A Si atom (in Cl4Si2; bonded to 2 Cl and Si, and to O of the surface) of reacted Si2Cl6 (split into Cl4Si2 (on O and Ru) and 2 × Cl (on Ru)) on Ru(0001), with a quarter layer of O in hcp hollows (2×2) (coverage 0.99 per nm²) was studied in PBEsol ΔSCF on r2SCAN+rVV10 geometries (remark: its lab check passed, but had no case like this; other products may be lower), where its Si 2p3/2 XPS peak position on a Fermi-referenced binding-energy scale calibrated with one measured line equals 101.33 eV.

Within B2GP-PLYP-D3(BJ)//ωB97X-D3(BJ), the RhI2 + O⁺ + 2e⁻ channel in the electron ionization of gas-phase RhOI2 (remark: not checked against measurements; a ground state's spin is unsure) is found to have a thermodynamic threshold energy at 0 K of 18.00 eV.

Within DD-PBE0 on HSE06 geometries, P on N's site in β-Si3N4 (space group P63/m) (charge -1, spin 1/2, on the N site with 3 Si at a mean 1.74 Å, about C1 symmetry, nucleus: P with 3 Si at 2.08 to 2.18 Å, part of the defect, 2.18 Å from the atom with the most spin) (remark: this charge is never the stable one; the isotropic part lacks core polarization) is found to have an isotropic component of the phosphorus-31 hyperfine tensor of 17.9 MHz and an anisotropic part of the ³¹P hyperfine tensor, (A∥ − a_iso)/2 of 2.22 MHz.

A Re dopant on a Sc site (Re_Sc) in ScAl7N8 (space group Cm) (an ordered alloy) was studied in r2SCAN, where its Re–N nearest-neighbour bond length for charge +4 equals 1.83 Å, its off-center displacement of Re (charge state +4) equals 0.02 Å, its Re–N nearest-neighbour bond length for charge +3 equals 1.86 Å, its off-center displacement of Re (charge state +3) equals 0.02 Å, its Re–N nearest-neighbour bond length for charge +1 equals 1.91 Å and its off-center displacement of Re (charge state +1) equals 0.23 Å.